First-principles data

| Formula | Case | Functional | Remark | Result |
|---|---|---|---|---|
| clean Si(111)-2×2 with adatoms | band of the symmetric B-H stretch of BH2 bonded to Si (one mode per cell) at the reacting site after the step BH3(g) → BH2* + H* (at an adatom and the nearest rest atom (bare Si and bare Si)), 1.5 nm² cell | rev-vdW-DF2 | the product may have lower forms | d_avg of the bonds involved in the stretching mode 1.202 angstrom |
| amorphous SiO2 surface with 4.1 OH groups per nm² | band of the antisymmetric Si-O stretch of O bonded to two Si (one mode per cell) at the reacting site after the step O-H* + SiMe3Cl → O-SiMe2Cl* + CH4, in-plane cell area of 1.5 nm² | rev-vdW-DF2 | one small patch, and a learned potential made the glass; the product may have lower forms | d_avg of the bonds involved in the stretching mode 1.628 angstrom |
| β-Si3N4(0001) surface terminated with 6.0 NH2 and 6.0 NH per nm² | band of the N-H stretch of weakly hydrogen-bonded NH bonded to two Si (9 modes per cell), in-plane cell area of 1.5 nm² | r2SCAN+rVV10 | - | d_avg of the bonds involved in the stretching mode 1.021 angstrom; interatomic force constant along the bond axis, from the Cartesian Hessian 38.1 eV/Å²; d(H···N) 2.24 angstrom |